Calculated properties

Ta2Nb2VN5 in P-6m2, neutral V-on-Ta antisite, 40-atom cell, from the pure elements by r2SCAN → defect formation enthalpy ΔHf 0.18 eV
monoclinic Sr6AgIn in C2/m, neutral In self-interstitial (In_i), 32-atom cell, from the pure elements by r2SCAN+SOC (remark: doubtful: it includes the strain energy of another functional's geometry) → defect formation enthalpy ΔHf -0.63 eV
cubic scandium nitride, neutral Sc vacancy defect (Vac_Sc), 32-atom cell, Sc-rich by PBEsol → defect formation enthalpy ΔHf 9.64 eV
monoclinic CsNaHgTe2 in C2/m, neutral Hg vacancy defect (Vac_Hg), 30-atom cell, from the pure elements by LDA (remark: doubtful: it includes the strain energy of another functional's geometry) → defect formation enthalpy ΔHf 2.10 eV
HfZrTi2Si8 in Pm, neutral Si vacancy (site 8 of 8), 24-atom cell, from the pure elements by r2SCAN → defect formation enthalpy ΔHf 1.46 eV
tetragonal IrNi8 in I4/mmm, neutral interstitial H atom (H_i), 27-atom cell, Ni-rich by PBEsol → defect formation enthalpy ΔHf 0.04 eV
monoclinic In8P6AsSb in Pm, neutral P vacancy defect (Vac_P) (site 4 of 6), 32-atom cell, from the pure elements by HSE06 (remark: doubtful: it includes the strain energy of another functional's geometry) → defect formation enthalpy ΔHf 2.92 eV
TaNb7N5 in Amm2, neutral Nb vacancy (site 2 of 4), 26-atom cell, from the pure elements by BEEF-vdW (remark: doubtful: it includes the strain energy of another functional's geometry) → defect formation enthalpy ΔHf 1.81 eV
In7GaP7As in Pm, neutral In vacancy (site 6 of 7), 32-atom cell, from the pure elements by PBEsol → defect formation enthalpy ΔHf 4.05 eV
BaGeAs2O8 in C2/m, neutral Ge-on-As antisite, 36-atom cell, from the pure elements by HSE06 (remark: doubtful: two programs disagree under PBEsol) → defect formation enthalpy ΔHf 1.47 eV
tetragonal MgY2Pd3Al4 in P-4m2, neutral Y-on-Mg antisite (Y_Mg), 40-atom cell, from the pure elements by LDA (remark: doubtful: it includes the strain energy of another functional's geometry) → defect formation enthalpy ΔHf -0.05 eV
tetragonal RhAl3 in P42/mnm, neutral Rh vacancy defect (Vac_Rh), 32-atom cell, Rh-rich by MS2 (remark: doubtful: it includes the strain energy of another functional's geometry) → defect formation enthalpy ΔHf 2.72 eV
tetragonal MgNb2Ir3 in P4/mmm, neutral Nb-on-Mg antisite (Nb_Mg), 24-atom cell, from the pure elements by PBEsol → defect formation enthalpy ΔHf -0.38 eV
rhombohedral RuCo3Ge3Si in R3, neutral Ru-on-Ge antisite (Ru_Ge), 32-atom cell, from the pure elements by vdW-DF2 (remark: doubtful: it includes the strain energy of another functional's geometry) → defect formation enthalpy ΔHf 0.80 eV
monoclinic GaAl4P4As in Cm, neutral P vacancy defect (Vac_P) (site 1 of 4), 30-atom cell, from the pure elements by SevenNet-0 (machine-learned potential) → defect formation enthalpy ΔHf 3.75 eV
Zr3Ta2Ge3 in P63/mcm, neutral Ta vacancy, 32-atom cell, from the pure elements by PET-MAD-S 1.6 (machine-learned potential) → defect formation enthalpy ΔHf 1.96 eV
hexagonal CoAl3 in P63/mmc, neutral Co vacancy defect (Vac_Co), 32-atom cell, Al-rich by PBEsol → defect formation enthalpy ΔHf 1.37 eV
triclinic H6CdI2C2N2O2 in P-1, neutral I vacancy defect (Vac_I), 30-atom cell, from the pure elements by r2SCAN+D3(BJ) (remark: doubtful: the cell isn't fully relaxed) → defect formation enthalpy ΔHf 3.11 eV
TiNi12 in I4/mmm, neutral Ni vacancy (12-fold site), 26-atom cell, Ti-rich by PBEsol → defect formation enthalpy ΔHf 1.28 eV
orthorhombic Sc4BiSe3 in Pmmm, neutral Bi-on-Sc antisite (Bi_Sc) (site 3 of 3), 32-atom cell, from the pure elements by MACE-MPA-0 (machine-learned potential) → defect formation enthalpy ΔHf 3.69 eV
orthorhombic WPd2 in Immm, neutral Pd vacancy defect (Vac_Pd), 27-atom cell, Pd-rich by r2SCAN+rVV10 → defect formation enthalpy ΔHf 2.75 eV
trigonal MgZnAl in P31m, neutral Zn vacancy defect (Vac_Zn) (next to 6 Al and 3 Mg), 27-atom cell, from the pure elements by LAK (remark: doubtful: it includes the strain energy of another functional's geometry) → defect formation enthalpy ΔHf 0.89 eV
hexagonal Cu2Si in P-62m, neutral Si vacancy defect (Vac_Si) (site 1 of 2), 27-atom cell, Si-rich by r2SCAN+D4 → defect formation enthalpy ΔHf 0.21 eV
K2NaTlI4 in P2/m, neutral K vacancy (site 2 of 2), 32-atom cell, from the pure elements by HSE06 (remark: doubtful: it includes the strain energy of another functional's geometry) → defect formation enthalpy ΔHf 4.10 eV